{"compound": "Mg(OH)2/MoTe2 vdW heterojunction", "method": "HSE06 with r²SCAN's spin-orbit shift", "calculated band gap E_g of MoTe2 [eV]": 1.37, "calculated band gap E_g of Mg(OH)2 [eV]": 4.69}
{"compound": "MgBr2/CdPSe3 vdW heterojunction", "method": "HSE06 with r²SCAN's spin-orbit shift", "calculated band gap E_g of CdPSe3 [eV]": 2.37, "calculated band gap E_g of MgBr2 [eV]": 5.90}
{"compound": "InOBr/Mo0.75W0.25Se2 vdW heterojunction", "method": "HSE06 with r²SCAN's spin-orbit shift", "calculated band gap E_g of Mo0.75W0.25Se2 [eV]": 1.78, "calculated band gap E_g of InOBr [eV]": 3.65}
{"compound": "WS2/arsenene vdW heterojunction", "method": "HSE06 with r²SCAN's spin-orbit shift", "calculated band gap E_g of arsenene [eV]": 2.12, "calculated band gap E_g of WS2 [eV]": 2.04}
{"compound": "MoS2/ZrNCl vdW heterojunction", "method": "HSE06 with r²SCAN's spin-orbit shift", "calculated band gap E_g of ZrNCl [eV]": 2.88, "calculated band gap E_g of MoS2 [eV]": 2.07}
{"compound": "TiNBr/SiH vdW heterojunction", "method": "HSE06 with r²SCAN's spin-orbit shift", "remark": "unreliable, as it has next to no gap", "calculated band gap E_g of SiH [eV]": 2.91, "calculated band gap E_g of TiNBr [eV]": 1.60}
{"compound": "MoSi2N4/MoS2 vdW heterojunction", "method": "HSE06 with r²SCAN's spin-orbit shift", "calculated band gap E_g of MoS2 [eV]": 2.07, "calculated band gap E_g of MoSi2N4 [eV]": 2.40}
{"compound": "WSi2N4/BiITe vdW heterojunction", "method": "HSE06 with r²SCAN's spin-orbit shift", "calculated band gap E_g of BiITe [eV]": 1.17, "calculated band gap E_g of WSi2N4 [eV]": 2.73}